Simulation summary

formula, space group, case, method, remark, E_surf [J/m2]
triclinic BaCl2F7 (001), "P1, No. 1", -, r2SCAN, -, 0.2
tetragonal Cr2B (101), -, no spin, r2SCAN, -, 3.7
MoMn4C2, C2/c, (20-1) surface, r2SCAN, -, 2.0
AlVO3, R-3, (10-14) surface, r2SCAN, -, 1.7
Mn2IrPd2, Cmmm, (151) surface, r2SCAN, -, 1.8
orthorhombic Cd2TaN3 (100), "Cmc21, No. 36", -, r2SCAN, -, 1.0
Co3Ni4B3, P63mc, (10-10) surface, r2SCAN, -, 2.4
zinc-blende MnN, F-43m, "(110) surface, no spin", PBEsol, -, 1.7
monoclinic CuHgO2 (010), "P21/c, No. 14", -, r2SCAN, -, 0.7
cubic CsMgF3 (211), "Pm-3m, No. 221", -, r2SCAN, -, 0.4
monoclinic Na2OsVO6 (100), "C2/m, No. 12", -, r2SCAN, -, 0.9
cubic V3O4 (100), "Fd-3m, No. 227", -, r2SCAN, -, 1.5
BeBrF, Pbcm, (310) surface, r2SCAN+rVV10, -, 0.1
tetragonal Ba2AgScO4 (101), "P4/mmm, No. 123", -, r2SCAN, -, 0.8
MgVSiO4, Imma, (001) surface, r2SCAN, may be polar, 1.5
monoclinic K2Mn7Fe4O20(OH)2 (203), "C2/m, No. 12", -, r2SCAN+U, -, 1.0
cubic PbZrO3 (211), "Pm-3m, No. 221", -, r2SCAN, perhaps lowered by a distortion, 0.9
tetragonal Ba3Mn2As2Te2 (109), "I4/mmm, No. 139", -, r2SCAN+rVV10, -, 0.7
cubic RbNaHfTeO6 (210), "F-43m, No. 216", -, r2SCAN+rVV10, may be polar, 1.6
orthorhombic CsBi (101), "P212121, No. 19", -, r2SCAN+rVV10, -, 0.2
trigonal U5Co3Ni (01-13), "P3m1, No. 156", -, r2SCAN, -, 1.7
orthorhombic La2MgGeO6 (121), "Fdd2, No. 43", -, r2SCAN, -, 1.3
TiGeSb2S6, P6322, (11-22) surface, r2SCAN+rVV10, perhaps lowered by a distortion, 0.3
trigonal Cs3Sb2Br9 (10-11), "P-3m1, No. 164", -, r2SCAN, -, 0.1
monoclinic KFeSe2 (10-1), "C2/c, No. 15", -, r2SCAN+rVV10, -, 0.4
hexagonal ScNi5 (10-11), "P6/mmm, No. 191", -, r2SCAN, -, 2.2
hexagonal FeCoP (21-31), "P-62m, No. 189", -, r2SCAN, -, 1.9
monoclinic GaSn3Sb (401), "C2/m, No. 12", -, r2SCAN+rVV10, -, 0.7
orthorhombic K3LiGe2Si2 (013), "Pnma, No. 62", -, r2SCAN, -, 0.4
triclinic LiAgSn2F10·2H2O (1-12), "P1, No. 1", -, r2SCAN, -, 0.3
tetragonal Ti2MoFe6 (101), "I41/amd, No. 141", -, r2SCAN, -, 2.7
tetragonal Nb2Fe (112), "I4/mmm, No. 139", -, PBEsol, -, 2.6